Pd₈SnBi₂ (#12) was studied in r2SCAN meta-GGA, where its R(450 nm) equals 55 %, its R(550 nm) equals 59 %, its R(633 nm) equals 62 % and its R(650 nm) equals 62 %.

Hf2InB (R-3m) was studied in r2SCAN meta-GGA, where its electric field gradient (EFG) V_zz at hafnium nuclei equals 12.2 ×10²¹ V/m², its quadrupole asymmetry parameter for hafnium equals 0.00, its Hf quadrupolar coupling constant C_Q (absolute value) equals 992 MHz, its highest NQR transition frequency for Hf equals 212 MHz, its electric field gradient (EFG) V_zz at indium nuclei equals -28.1 ×10²¹ V/m² and its quadrupole asymmetry parameter for indium equals 0.00.

ZnF₂ (#137) was studied in r2SCAN meta-GGA, where its electron effective mass equals 0.44 m_0.

Within r2SCAN meta-GGA, La₂RhGa₂ (#12) is found to have a minimum Ga–Ga interatomic distance of 2.48 Å, a minimum rhodium–gallium bond distance d_min of 2.55 Å and a minimum lanthanum–rhodium bond distance d_min of 2.90 Å.